Computed values

| compound | space group | case | method | remark | result |
|---|---|---|---|---|---|
| Pca2_1 ZrO₂:(Gd,Sc) with 6.25% Gd and 6.25% Sc on the cation sublattice and 3.12% charge-compensating V_O on the O sublattice | - | no applied stress, one SQS realization with cell contents Zr₂₈Gd₂Sc₂O₆₂ | LDA | not checked against measurements; a more distorted form of the stress-free polar phase is lower | tr(ε∞)/3 5.35 |
| 3C-SiC | F4̄3m, no. 216 | Taᵢ, dopant-favourable growth limit, μ_Ta − μ_Ta(elemental) = -0.98 eV | r2SCAN with HSE06 band edges | a lower state may be missing; not checked against measurements | energy of formation for net charge +2 with the electron chemical potential at the VBM 8.26 eV; energy of formation for net charge +1 with the electron chemical potential at the VBM 9.95 eV; energy of formation for net charge 0 with the electron chemical potential at the VBM 12.01 eV; energy of formation for net charge -1 with the electron chemical potential at the VBM 14.58 eV |
| a-Ga-Zn-O (cation ratio Ga:Zn = 2:1) | - | Zn atom (neighbours O at 1.89, 1.94 and 1.97 Å; H at 1.75 and 1.83 Å; nearest metal Ga at 2.73 Å; 1.75 Å from the defect) at an O vacancy holding two H (charge +1; as two H on metals; the missing O was bonded to 2 Ga and 1 Zn; nearest metals Zn at 1.8 Å, Ga at 1.9 Å, Ga at 2.2 Å, Ga at 3.0 Å and Ga at 3.3 Å) | HSE06 on r2SCAN geometries | a learned potential made the glass; the structure isn't a minimum in HSE06; the isotropic part lacks core polarization; this form is never the stable one in HSE06 | ⁶⁷Zn isotropic hyperfine parameter A_iso -43.2 MHz; principal ⁶⁷Zn hyperfine coupling constant of smallest magnitude -29.6 MHz; principal value of A(⁶⁷Zn) with the second-largest magnitude -46.1 MHz; zinc-67 principal hyperfine parameter A of largest magnitude -53.7 MHz |
| the reaction Si2H6* + F* → SiH3SiH2* + HF* on Si-terminated Mo3Si(110) | - | - | rev-vdW-DF2 | this method missed its lab check; an adsorbate has partly split | Ea relative to separately adsorbed reactants 1.26 eV |
| amorphous phase of In-Ga-Zn-O with 1:1:2 cation stoichiometry | - | O atom (bonded to 2 Ga and 1 Zn; 3.35 Å from the defect) at an O vacancy holding one H (charge -1; as H on metal; the missing O was bonded to 1 In, 1 Ga and 2 Zn; nearest metals Zn at 1.9 Å, Zn at 1.9 Å, In at 2.5 Å, Ga at 2.9 Å and In at 3.4 Å) | HSE06 on r2SCAN geometries | such values missed their lab check; a learned potential made the glass; it may ionize in a larger cell; metals trap two of the electrons, and in HSE06 such forms are almost never as stable as charge +1; includes a lasting rearrangement of the glass | ¹⁷O quadrupolar coupling constant C_Q 5.86 MHz |
| clean monoclinic HfO₂(001) | - | ordered monolayer of the carboxylic acid C9H18O2 (R-COOH → RCOO* + H*, R = octyl, H* on a surface anion), 2.53 molecules/nm², 2 per cell | rev-vdW-DF2 | this kind of calculation missed its lab check; includes a rearrangement of the surface | height of the monolayer's topmost atom above that of the uncoated surface, excluding hydrogen atoms 5.9 Å |
| CoSi2 | Fm-3m | Ru migration by the interstitial mechanism | PBEsol on r2SCAN geometries | not checked against measurements | migration barrier in all three dimensions 2.69 eV; E_sol of Ru at the highest saddle point (μ_Ru = E_bulk) 2.14 eV |
| the reaction Ti(N(CH3)2)2Cl* + Al(CH3)3Cl* → Ti(N(CH3)2)2(CH3)Cl* + Al(CH3)2Cl* on Al-terminated γ-TiAl(110) | - | - | harmonic transition-state theory on r2SCAN+rVV10//rev-vdW-DF2 | the same calculation in rev-vdW-DF2 missed its lab check on barriers; a lower minimum lies just before the saddle; only an estimate, as no saddle converged; the slab's lower magnetic state isn't used | log₁₀(k1/s⁻¹), forward step, per site with θ = 1 for each adsorbed reactant, T = 200 °C -5.8; log₁₀(k1/s⁻¹), forward step, per site with θ = 1 for each adsorbed reactant, T = 300 °C -2.7; log₁₀(k1/s⁻¹), forward step, per site with θ = 1 for each adsorbed reactant, T = 400 °C -0.5 |
| BN | F-43m | As migration by the vacancy mechanism, path: the lowest for long-range travel, on N's site, paired with a vacancy of N, charge +1 | r2SCAN | not checked against measurements | lowest eigenvalue of the saddle-point elastic dipole tensor relative to the orientation-averaged ground state (positive for lattice expansion) -9.2 eV; middle eigenvalue of ΔP = P_saddle − ⟨P_ground state⟩, with ⟨ ⟩ the average over orientations (positive for lattice expansion) -0.1 eV; max. principal value of the migration dipole tensor, transition state minus orientational average of the ground state (> 0 for expansion) 37.4 eV |
| hexagonal Y₂RhSi₃ | P6₃/mmc, no. 194 | r2SCAN-relaxed structure | PBEsol | - | specific Sharvin conductance, (0001) plane 0.255 ×10¹⁵ S/m²; specific Sharvin conductance, (101̄0) plane 0.232 ×10¹⁵ S/m²; specific Sharvin conductance, (112̄0) plane 0.230 ×10¹⁵ S/m²; specific Sharvin conductance, (101̄1) plane 0.250 ×10¹⁵ S/m² |
| bare Ge(100), with buckled dimers (p(2×2)) | - | etch step CH3Cl(g) → CH3 (on 1 Ge) + Cl (on 1 Ge) (CH3Cl breaking its C-Cl bond), 1.28 nm² cell | transition-state theory on HSE06-D3(BJ)//r2SCAN+rVV10 | not checked against measurements | log10(rate/s⁻¹) per free site, from the gas at 1 Torr and 25 °C 3.9; log10(rate/s⁻¹) per free site, from the gas at 1 Torr and 250 °C 3.1; log10(rate/s⁻¹) per free site, from the gas at 1 Torr and 600 °C 2.9; log10 of the surface reaction rate constant in s⁻¹ at 25 °C, from the adsorbed state 5.6; log10 of the surface reaction rate constant in s⁻¹ at 250 °C, from the adsorbed state 8.4; log10 of the surface reaction rate constant in s⁻¹ at 600 °C, from the adsorbed state 9.9 |
| the gas-phase dissociative ionization e⁻ + BMe2(OSiH3) → BMe(OSiH3) + CH3⁺ + 2 e⁻ | - | - | B2GP-PLYP-D3(BJ)//ωB97X-D3(BJ) | not checked against measurements | thermochemical threshold at 0 K 14.03 eV |